First-principles data

compound, space group, system, method, remark, result
Y3Ru2Zn, P4/mmm, "(110) surface, 4.8 Å film", GGA-PBEsol, doubtful, DOS near EF (about ±0.2 eV) 1.006 states/eV per atom
cubic ordered Mg0.5Zn0.5Sc (110) surface, "Fm-3m, #225", 7.3 Å film, GGA-PBEsol, -, vacuum work function 3.96 eV
hexagonal MgGa (11-20) surface, "P-6m2, #187", 6.3 Å film, rev-vdW-DF2, doubtful, DOS near EF (about ±0.2 eV) 0.417 states/eV per atom
trigonal Ba3SrTa2O9, "P-3m1, #164", "oxygen-site carbon (C_O) (6-fold site), 3.7% C", HSE, "doubtful: differences from other cells or methods may come from unequal k-meshes, smearings or other settings", largest single-site spin moment (m_max) 1.208 Bohr magnetons